Calculated properties

- 4-layer GaSe with AbbA BccB CbbC AccA stacking, bottom-up stacking notation, uppercase anions: rev-vdW-DF2 (remark: not checked against measurements) absolute VBM position (referenced to the vacuum above) -5.417 eV, CBM vs. vacuum (top surface) -4.391 eV
- BPSG (Si$_{28}$B$_6$P$_4$O$_{75}$ model, Si:B:P = 14:3:2), reaction P=O + HCl → P(Cl)-OH of one molecule with one P=O bond, at one 1.45 Å bond picked for a low transition state and for a low product, with the attacked P bonded to 4 O, and the double bond's O to 1 P, before the molecule comes: r2SCAN+rVV10 (remark: the glass is a bond-switching model) q$_{Bader}$(attacked P) 3.75 e, q$_{Bader}$(double-bond O) -1.46 e
- gaseous InMeI, name: iodo(methyl)indium: binary-encounter-Bethe (BEB) theory on G0W0 levels//ωB97X-D3(BJ) (remark: not checked against measurements) electron energy at the peak of the ionisation cross section 60 eV
- Cr solute atom at the [1$\bar{1}$0]-axis Σ3 symmetric tilt CSL boundary on the (112) plane of bcc Mo, solute on the most highly compressed Mo site, 0.73 nm² of boundary per solute atom: r2SCAN (remark: this method missed its lab check) dopant or impurity segregation energy, bulk Mo substitutional site as zero (negative if trapped) 0.03 eV